DFT results

Rh$_{2}$IrSe$_{6}$ (rhodium iridium selenide) (space group #12) was studied in r2SCAN meta-GGA, where its unscreened plasma energy of free electrons equals 1.94 eV, its least unscreened plasma energy over polarisations equals 1.16 eV, its lowest plasmon equals 21.57 eV, its sunlight absorbed by an opaque piece equals 52 %, its daylight through a 10 nm film equals 18 % and its width of hyperbolic range equals 0.09 eV.
Within r2SCAN meta-GGA, Ca$_{2}$Pd$_{3}$As (calcium palladium arsenide) (space group #166) is found to have a unscreened plasma energy of free electrons of 4.78 eV, a least unscreened plasma energy over polarisations of 4.00 eV, a lowest plasmon of 10.53 eV, a plasmonic quality −ε1/ε2 at 633 nm of 0.47, a sunlight absorbed by an opaque piece of 36 % and a daylight through a 10 nm film of 37 %.
Ti4Ni2N (space group Fd-3m) was studied in r2SCAN meta-GGA, where its unscreened plasma energy of free electrons equals 1.78 eV, its lowest plasmon equals 14.88 eV, its sunlight absorbed by an opaque piece equals 46 %, its daylight through a 10 nm film equals 23 % and its mean interband ε2 from 800 to 2500 nm equals 39.
Within r2SCAN meta-GGA, Ra$_{2}$CeIrO$_{6}$ (radium cerium iridium oxide) (space group #225) is found to have a unscreened plasma energy of free electrons of 1.83 eV, a lowest plasmon of 0.71 eV, a width of clear window above plasmon of 0.46 eV, a sunlight absorbed by an opaque piece of 80 %, a daylight through a 10 nm film of 78 % and a mean interband ε2 from 800 to 2500 nm of 1.3.
Within r2SCAN meta-GGA, MoCrSi$_{4}$ (molybdenum chromium silicide) (space group #123) is found to have a unscreened plasma energy of free electrons of 1.87 eV, a least unscreened plasma energy over polarisations of 1.67 eV, a sunlight absorbed by an opaque piece of 55 %, a daylight through a 10 nm film of 25 %, a width of hyperbolic range of 0.00 eV and a mean interband ε2 from 800 to 2500 nm of 6.3.
Sc6GaTe3S2 (space group C2/m) was studied in r2SCAN meta-GGA, where its unscreened plasma energy of free electrons equals 3.40 eV, its least unscreened plasma energy over polarisations equals 2.08 eV, its lowest plasmon equals 17.41 eV, its sunlight absorbed by an opaque piece equals 57 %, its daylight through a 10 nm film equals 45 % and its width of hyperbolic range equals 0.25 eV.
Within r2SCAN meta-GGA, intermetallic LaIrAl$_{2}$ (space group #63) is found to have a unscreened plasma energy of free electrons of 3.70 eV, a least unscreened plasma energy over polarisations of 3.18 eV, a lowest plasmon of 14.39 eV, a plasmonic quality −ε1/ε2 at 633 nm of 0.11, a sunlight absorbed by an opaque piece of 44 % and a daylight through a 10 nm film of 31 %.
TiPt2Cu (space group I4/mmm) was studied in r2SCAN meta-GGA, where its unscreened plasma energy of free electrons equals 4.83 eV, its least unscreened plasma energy over polarisations equals 3.96 eV, its lowest plasmon equals 20.72 eV, its sunlight absorbed by an opaque piece equals 43 %, its daylight through a 10 nm film equals 14 % and its width of hyperbolic range equals 0.22 eV.
intermetallic NiAuIn$_{2}$ (space group #164) was studied in r2SCAN meta-GGA, where its unscreened plasma energy of free electrons equals 7.07 eV, its least unscreened plasma energy over polarisations equals 5.56 eV, its lowest plasmon equals 10.33 eV, its plasmonic quality −ε1/ε2 at 633 nm equals 0.45, its sunlight absorbed by an opaque piece equals 30 % and its daylight through a 10 nm film equals 25 %.
Within r2SCAN meta-GGA, intermetallic La$_{2}$AgAl (space group #123) is found to have a unscreened plasma energy of free electrons of 3.59 eV, a least unscreened plasma energy over polarisations of 3.34 eV, a lowest plasmon of 11.50 eV, a plasmonic quality −ε1/ε2 at 633 nm of 0.35, a sunlight absorbed by an opaque piece of 39 % and a daylight through a 10 nm film of 25 %.
intermetallic Pt$_{2}$Cu$_{5}$ (space group #12) was studied in r2SCAN meta-GGA, where its unscreened plasma energy of free electrons equals 5.71 eV, its least unscreened plasma energy over polarisations equals 5.47 eV, its plasmonic quality −ε1/ε2 at 633 nm equals 0.54, its sunlight absorbed by an opaque piece equals 32 %, its daylight through a 10 nm film equals 26 % and its width of hyperbolic range equals 0.00 eV.
Within r2SCAN meta-GGA, Rh3CuGa2 (space group P-3m1) is found to have a unscreened plasma energy of free electrons of 5.44 eV, a least unscreened plasma energy over polarisations of 4.60 eV, a lowest plasmon of 14.46 eV, a sunlight absorbed by an opaque piece of 42 %, a daylight through a 10 nm film of 25 % and a width of hyperbolic range of 0.00 eV.
Within r2SCAN meta-GGA, intermetallic BaSc$_{4}$Zn$_{5}$ (space group #123) is found to have a unscreened plasma energy of free electrons of 3.69 eV, a least unscreened plasma energy over polarisations of 2.51 eV, a lowest plasmon of 11.88 eV, a plasmonic quality −ε1/ε2 at 633 nm of 0.04, a sunlight absorbed by an opaque piece of 45 % and a daylight through a 10 nm film of 28 %.
Within r2SCAN meta-GGA, intermetallic FeNi$_{2}$Ir (space group #59) is found to have a unscreened plasma energy of free electrons of 4.34 eV, a sunlight absorbed by an opaque piece of 35 %, a daylight through a 10 nm film of 11 %, a width of hyperbolic range of 0.00 eV and a mean interband ε2 from 800 to 2500 nm of 49.
Within r2SCAN meta-GGA, PrNiGe$_{2}$ (praseodymium nickel germanide) (space group #63) is found to have a unscreened plasma energy of free electrons of 4.45 eV, a least unscreened plasma energy over polarisations of 3.54 eV, a lowest plasmon of 15.65 eV, a sunlight absorbed by an opaque piece of 46 %, a daylight through a 10 nm film of 27 % and a width of hyperbolic range of 0.00 eV.
Within r2SCAN meta-GGA, Co$_{4}$AlS$_{8}$ (cobalt aluminum sulfide) (space group #216) is found to have a unscreened plasma energy of free electrons of 1.08 eV, a lowest plasmon of 21.76 eV, a sunlight absorbed by an opaque piece of 62 %, a daylight through a 10 nm film of 30 % and a mean interband ε2 from 800 to 2500 nm of 4.8.
YNiSi (yttrium nickel silicide) (space group #109) was studied in r2SCAN meta-GGA, where its unscreened plasma energy of free electrons equals 4.14 eV, its least unscreened plasma energy over polarisations equals 4.02 eV, its lowest plasmon equals 15.33 eV, its plasmonic quality −ε1/ε2 at 633 nm equals 0.56, its sunlight absorbed by an opaque piece equals 40 % and its daylight through a 10 nm film equals 39 %.
intermetallic CaCu$_{6}$Ga$_{6}$ (space group #71) was studied in r2SCAN meta-GGA, where its unscreened plasma energy of free electrons equals 5.32 eV, its least unscreened plasma energy over polarisations equals 4.67 eV, its lowest plasmon equals 14.17 eV, its plasmonic quality −ε1/ε2 at 633 nm equals 0.36, its sunlight absorbed by an opaque piece equals 30 % and its daylight through a 10 nm film equals 16 %.
intermetallic La$_{4}$Pd$_{5}$Pt$_{2}$ (space group #10) was studied in r2SCAN meta-GGA, where its unscreened plasma energy of free electrons equals 2.86 eV, its least unscreened plasma energy over polarisations equals 2.64 eV, its lowest plasmon equals 10.71 eV, its sunlight absorbed by an opaque piece equals 50 %, its daylight through a 10 nm film equals 29 % and its width of hyperbolic range equals 0.00 eV.
Within r2SCAN meta-GGA, IrPt2Zn4 (space group Cmmm) is found to have a unscreened plasma energy of free electrons of 4.68 eV, a least unscreened plasma energy over polarisations of 3.58 eV, a lowest plasmon of 13.70 eV, a plasmonic quality −ε1/ε2 at 633 nm of 0.46, a sunlight absorbed by an opaque piece of 35 % and a daylight through a 10 nm film of 27 %.
Within r2SCAN meta-GGA, Ca$_{2}$Pt$_{3}$CuSi$_{4}$ (calcium platinum copper silicide) (space group #115) is found to have a unscreened plasma energy of free electrons of 4.90 eV, a least unscreened plasma energy over polarisations of 2.83 eV, a lowest plasmon of 17.35 eV, a plasmonic quality −ε1/ε2 at 633 nm of 0.91, a sunlight absorbed by an opaque piece of 33 % and a daylight through a 10 nm film of 40 %.
Within r2SCAN meta-GGA, Sc3Ru3Ge2Si (space group P-62m) is found to have a unscreened plasma energy of free electrons of 2.72 eV, a least unscreened plasma energy over polarisations of 0.70 eV, a lowest plasmon of 19.20 eV, a sunlight absorbed by an opaque piece of 46 %, a daylight through a 10 nm film of 24 % and a width of hyperbolic range of 0.27 eV.
Within r2SCAN meta-GGA, intermetallic Y$_{2}$Pd$_{4}$Au$_{3}$ (space group #12) is found to have a unscreened plasma energy of free electrons of 4.33 eV, a least unscreened plasma energy over polarisations of 3.31 eV, a lowest plasmon of 10.61 eV, a sunlight absorbed by an opaque piece of 43 %, a daylight through a 10 nm film of 30 % and a width of hyperbolic range of 0.00 eV.
Within r2SCAN meta-GGA, PdRhTiSe$_{4}$ (palladium rhodium titanium selenide) (space group #8) is found to have a unscreened plasma energy of free electrons of 2.71 eV, a least unscreened plasma energy over polarisations of 2.04 eV, a lowest plasmon of 20.06 eV, a sunlight absorbed by an opaque piece of 50 %, a daylight through a 10 nm film of 31 % and a width of hyperbolic range of 0.00 eV.
Within r2SCAN meta-GGA, Ca$_{2}$Cu$_{2}$Si (calcium copper silicide) (space group #15) is found to have a unscreened plasma energy of free electrons of 2.08 eV, a least unscreened plasma energy over polarisations of 1.52 eV, a lowest plasmon of 12.57 eV, a plasmonic quality −ε1/ε2 at 633 nm of 0.30, a sunlight absorbed by an opaque piece of 42 % and a daylight through a 10 nm film of 30 %.
intermetallic YCoGa$_{4}$ (space group #63) was studied in r2SCAN meta-GGA, where its unscreened plasma energy of free electrons equals 4.49 eV, its least unscreened plasma energy over polarisations equals 2.99 eV, its lowest plasmon equals 14.61 eV, its sunlight absorbed by an opaque piece equals 38 %, its daylight through a 10 nm film equals 17 % and its width of hyperbolic range equals 0.00 eV.
intermetallic MgAg$_{4}$Ga (space group #123) was studied in r2SCAN meta-GGA, where its unscreened plasma energy of free electrons equals 7.80 eV, its lowest plasmon equals 9.07 eV, its plasmonic quality −ε1/ε2 at 633 nm equals 0.95, its sunlight absorbed by an opaque piece equals 18 %, its daylight through a 10 nm film equals 26 % and its width of hyperbolic range equals 0.00 eV.
Within r2SCAN meta-GGA, intermetallic HfPdAl (space group #190) is found to have a unscreened plasma energy of free electrons of 2.05 eV, a least unscreened plasma energy over polarisations of 1.22 eV, a lowest plasmon of 16.25 eV, a sunlight absorbed by an opaque piece of 44 %, a daylight through a 10 nm film of 18 % and a width of hyperbolic range of 0.00 eV.
intermetallic Mg$_{6}$Ni$_{2}$Rh (space group #71) was studied in r2SCAN meta-GGA, where its unscreened plasma energy of free electrons equals 4.00 eV, its least unscreened plasma energy over polarisations equals 3.37 eV, its lowest plasmon equals 11.65 eV, its plasmonic quality −ε1/ε2 at 633 nm equals 0.57, its sunlight absorbed by an opaque piece equals 34 % and its daylight through a 10 nm film equals 30 %.
TiFe$_{4}$Si$_{2}$ (titanium iron silicide) (space group #136) was studied in r2SCAN meta-GGA, where its unscreened plasma energy of free electrons equals 3.08 eV, its least unscreened plasma energy over polarisations equals 2.40 eV, its lowest plasmon equals 18.86 eV, its plasmonic quality −ε1/ε2 at 633 nm equals 0.06, its sunlight absorbed by an opaque piece equals 40 % and its daylight through a 10 nm film equals 20 %.
intermetallic Ba$_{3}$PdGa$_{3}$ (space group #63) was studied in r2SCAN meta-GGA, where its unscreened plasma energy of free electrons equals 2.30 eV, its least unscreened plasma energy over polarisations equals 1.90 eV, its lowest plasmon equals 9.69 eV, its sunlight absorbed by an opaque piece equals 49 %, its daylight through a 10 nm film equals 30 % and its width of hyperbolic range equals 0.00 eV.
CePd6Cd (space group P4/mmm) was studied in r2SCAN meta-GGA, where its unscreened plasma energy of free electrons equals 3.14 eV, its least unscreened plasma energy over polarisations equals 2.95 eV, its lowest plasmon equals 9.87 eV, its sunlight absorbed by an opaque piece equals 45 %, its daylight through a 10 nm film equals 19 % and its width of hyperbolic range equals 0.00 eV.